Calculations on the 11 O atoms (those within 4 Å of the defect) at an O vacancy holding one H (charge +1; as H on metal; the missing O was bonded to 2 In and 1 Ga; nearest metals In at 2.1 Å, In at 2.2 Å, Ga at 2.9 Å, Zn at 3.8 Å and Zn at 4.1 Å) in amorphous InGaZnO₄ with a low mass density of 5.53 g cm⁻³ with r2SCAN (remark: not checked against measurements; a learned potential made the glass; without the cell's charged background, about 0.2 eV higher per unit of positive charge) yield a mean O 1s ΔBE (initial state, same atoms, defective minus defect-free) of 0.03 eV.